Q: What does TM give for Ca2Ge3O8 (C2/m, No. 12)?
A: The CBM effective mass is 0.36 m_0.

Q: What does r²SCAN+D3(BJ) give for SO2 (Aea2) (at 3 GPa)?
A: The CBM effective mass is 1.78 m_0.

Q: What does HSE06+D3(BJ) give for C8H18N2O4 (C2/m)?
A: The CBM effective mass is 2.82 m_0.

Q: What does TASK give for ZnTlGaSe2Te2 (C2, No. 5) (same cell size and shape as ZnInGaSe2Te2)?
A: The CBM effective mass is 0.22 m_0.

Task: estimate the MGGAC result for RbKCu2C4 (P-4m2, No. 115) (P = 4 GPa).
Answer: CBM effective mass 0.33 m_0

Task: estimate the LDA result for AuAsO2 (C2/m, No. 12).
Answer: CBM effective mass 0.46 m_0

Q: What does PBEsol give for CuAlSTe (I212121, No. 24)?
A: The CBM effective mass is 0.18 m_0.

Task: estimate the PBEsol result for platinum pernitride (Pa-3, No. 205).
Answer: CBM effective mass 0.70 m_0

Task: estimate the r2SCAN result for LiBrF6 (R-3m, No. 166) (remark: doubtful).
Answer: CBM effective mass 2.26 m_0

Task: estimate the r²SCAN+D4 result for C9H6AuClN3PS3 (P-1, No. 2) (P = 2 GPa).
Answer: CBM effective mass 4.19 m_0

Q: What does PBEsol give for MoMnCl5 (C2/c, No. 15) (remark: doubtful)?
A: The CBM effective mass is 1.34 m_0.

Task: estimate the LDA result for CH4N2Se (P-421m, No. 113) (biaxially strained by +1% in the (001) plane) (remark: doubtful: the result may have an error that comes from the set-up or the analysis).
Answer: CBM effective mass 1.79 m_0

Q: What does PBEsol give for Rb3AlF6 (I4/mmm) (on the lattice of Cs3AlF6)?
A: The CBM effective mass is 0.53 m_0.

Task: estimate the HSEsol result for SrCo2Ga2 (Fddd, No. 70) (remark: doubtful: the gap is so narrow that the bands may be inverted).
Answer: CBM effective mass 0.22 m_0

Q: What does mBJ give for In4SiO8 (C2/m, No. 12) (P = 8 GPa)?
A: The CBM effective mass is 0.33 m_0.

Task: estimate the r2SCAN result for Ruddlesden-Popper strontium orthotitanate (shear strain of +4.5% between the [110] and [001] directions) (remark: doubtful).
Answer: CBM effective mass 0.65 m_0

Q: What does rVV10 give for perfluoropentacene (P21/c, No. 14) ((010) in-plane biaxial strain of -3%, no out-of-plane cell relaxation)?
A: The CBM effective mass is 1.66 m_0.

Task: estimate the LDA result for Pb2ZrTiO6 (Pmm2) (-0.75% biaxial strain in the (001) plane) (remark: doubtful).
Answer: CBM effective mass 0.88 m_0

Task: estimate the GLLB-SC result for chlorine (I-43m, No. 217).
Answer: CBM effective mass 1.42 m_0

Task: estimate the MS0 result for tristrontium aluminate (I4/mmm, No. 139) (biaxially strained by +2.4% in the (100) plane).
Answer: CBM effective mass 0.57 m_0

Q: What does HSE06+D3 give for ZnAs2Te (R3m, No. 160) (biaxially strained by +1% in the (0001) plane) (remark: doubtful)?
A: The CBM effective mass is 0.23 m_0.

Q: What does r²SCAN+rVV10 give for C9H5N (P-1) (at 1 GPa) (remark: doubtful)?
A: The CBM effective mass is 2.35 m_0.

Task: estimate the HSE06 result for BaBi2HfO6 (R3, No. 146).
Answer: CBM effective mass 0.97 m_0

Q: What does PBEsol give for Cs2CuIrCl6 (Fm-3m) (remark: doubtful: the gap is so narrow that the bands may be inverted)?
A: The CBM effective mass is 0.37 m_0.

Q: What does GFN1-xTB (tight binding) give for tungsten diselenide (P-6m2, No. 187) (remark: doubtful: it relaxed to a cell whose proportions differ from the given one's by over 8%)?
A: The CBM effective mass is 0.61 m_0.

Q: What does PBEsol give for tetragonal calcium titanium oxide (-1.5% strain applied along the [110] axis) (remark: doubtful)?
A: The CBM effective mass is 0.76 m_0.

Task: estimate the TASK result for zinc(II) oxide (P3m1, No. 156) (biaxially strained by +2.4% in the (0001) plane).
Answer: CBM effective mass 0.25 m_0
Experimentally, unstrained ZnO (wurtzite, P63mc) has an electron mass of 0.24 m_e.

Q: What does r2SCAN give for Pb3H4Br2 (P-3m1, No. 164)?
A: The CBM effective mass is 0.75 m_0.

Q: What does rVV10 give for Nb2Se5 (Pmmn, No. 59) (remark: doubtful: the gap is so narrow that the bands may be inverted)?
A: The CBM effective mass is 0.45 m_0.

Task: estimate the r2SCAN result for Mg3Al2Se6 (R3, No. 146).
Answer: CBM effective mass 0.26 m_0

Q: What does PBEsol give for Al2ZnSnN4 (Pm, No. 6) (same cell size and shape as Sc2ZnSnN4)?
A: The CBM effective mass is 0.11 m_0.

Q: What does r²SCAN+D3(BJ)-ATM give for C5H10N10O2 (P-1, No. 2) (remark: doubtful)?
A: The CBM effective mass is 6.40 m_0.